DFT results

Q: What does HSE06 hybrid DFT give for Ge-site In (next to 3 Ge, 5 Mo and 2 Si) in Mo₃Ge₄Si₂ (C2/m) (site fraction 1/12)?
A: The N(E) within ~0.4 eV of EF is 0.196 states/eV per atom.

Q: What does r2SCAN+SOC give for yttrium iridium platinum silicide (Y₂Ir₃PtSi₄) (C222)?
A: The N(E) within ~0.4 eV of EF is 0.419 states/eV per atom.

Q: What does HSE06 hybrid DFT give for platinum tin vanadium selenide (PtSn₂V₂Se₁₀) (Cm)?
A: The magnetic moment is 0.2 μB/atom.

Task: estimate the DFT-LDA result for Zn₃Se₂Te (100) (I4̄m2) (8.2 Å thick film).
Answer: calculated bandgap energy 1.5 eV

Task: estimate the HSE06 hybrid DFT result for Si-site Al (site 1 of 3) in strontium gallium silicide (Sr₄GaSi₃) (Pmm2) (site fraction 1/12).
Answer: N(E) within ~0.4 eV of EF 0.269 states/eV per atom

Q: What does DFT (PBEsol) give for the (110) face of Sc₅NiAg₄ intermetallic (P4/mmm) (9.3 Å thick film)?
A: The N(E) within ~0.2 eV of EF is 0.984 states/eV per atom.

Task: estimate the optB88-vdW+SOC result for C substituting for N in Ca2BeN2 (I4/mmm) (1 in 10) (remark: doubtful: the moment doesn't fit the electron count, so bands are partly filled on this k-mesh).
Answer: net spin magnetization integrated over the cell 0.883 μB, largest atomic spin magnetic moment 0.238 μB and maximum on-site orbital magnetic moment (absolute value) 0.001 μB

Q: What does vdW-DF-C09 give for Cu-site Li in calcium lanthanum copper telluride (CaLaCuTe₃) (Cmcm) (site fraction 1/6) (remark: doubtful: it includes the strain energy of another functional's geometry)?
A: The energy of substitution is -1.6 eV.

Q: What does DFT-LDA give for NbVIr₆ intermetallic (P6̄m2)?
A: The N(E) within ~0.4 eV of EF is 0.478 states/eV per atom.

Task: estimate the DFT (PBEsol) result for a neutral vacancy on the Mg sublattice (next to 12 Mg) in CaMg₁₄Hf intermetallic (P6̄m2) (32-site supercell).
Answer: N(E) within ~0.4 eV of EF 0.575 states/eV per atom

Q: What does MACE-MPA-0+D3(BJ) (machine-learned potential) give for Te-site Se (site 2 of 3) in ordered ZnS₀.₅Te₀.₅ (Cm) (site fraction 1/9)?
A: The energy of substitution is -0.8 eV.

Q: What does HSE06 hybrid DFT give for neutral interstitial P in indium gallium aluminum phosphide (InGa₃Al₂P₆) (C2) (36-site supercell)?
A: The calculated highest occupied to lowest unoccupied eigenvalue gap is 0.673 eV, the net spin magnetization integrated over the cell is 1 μB and the largest atomic spin magnetic moment is 0.192 μB.

Task: estimate the HSE06 hybrid DFT result for ordered MgS₀.₆Se₀.₄ (Immm).
Answer: formation energy from the elements -1.5 eV/atom

Q: What does DFT-LDA give for USiSe (I4/mmm)?
A: The magnetic moment is 0.5 μB/atom.

Task: estimate the BEEF-vdW result for a neutral Ti vacancy (site 3 of 3) in Ti5Ga2N3 (R-3m) (40-atom cell).
Answer: N(E) within ~0.4 eV of EF 0.440 states/eV per atom

Task: estimate the DFT (PBEsol) result for Ti-site Mg in Ti₂PdAl₈ intermetallic (P4/mmm) (site fraction 1/8).
Answer: N(E) within ~0.4 eV of EF 0.472 states/eV per atom

Q: What does HSE06 hybrid DFT give for a neutral Ir vacancy in WMoRuIr (Pmmm) (32-atom cell, from the pure elements) (remark: doubtful: it includes the strain energy of another functional's geometry)?
A: The formation enthalpy is 4.1 eV.

Task: estimate the DFT (PBEsol) result for the (100) face of MnFe₃PtNi₃ intermetallic (Imm2) (8.9 Å thick film).
Answer: magnetic moment 1.7 μB/atom

Q: What does DFT (PBEsol) give for a neutral vacancy on the Ti sublattice (site 3 of 4) in hafnium titanium carbide (HfTi₅C₃) (C2/m) (36-atom supercell, elemental reference states)?
A: The formation enthalpy is 5.2 eV.

Task: estimate the r2SCAN meta-GGA result for a neutral Cu vacancy in SrMg3Cu (P21/m) (60-atom cell).
Answer: N(E) within ~0.4 eV of EF 0.518 states/eV per atom

Task: estimate the DFT (PBEsol) result for Ag₈Sn intermetallic (I4/mmm).
Answer: formation energy from the elements 0.0 eV/atom

Q: What does optB88-vdW give for Zn₆S₅Se (C222) (remark: doubtful: it includes the strain energy of another functional's geometry)?
A: The formation energy from the elements is -0.9 eV/atom.

Task: estimate the HSE06 hybrid DFT result for the (101̄1) face of barium zinc antimonide (BaZn₂Sb₂) (P3̄m1) (10.5 Å thick film).
Answer: calculated minimum direct band gap 1.080 eV

Q: What does DFT (PBEsol) give for Al-site Zn in Al₂BeSiN₄ (I4̄2m) (site fraction 1/16)?
A: The net spin magnetization integrated over the cell is 1 μB and the largest atomic spin magnetic moment is 0.112 μB.